DFT (LDA) run on MnFe(101) surface (P4/mmm, No. 123), 15.8 Å slab (remark: doubtful: it includes the strain energy of another functional's geometry) finished: surface energy γ = 3.09 J m⁻²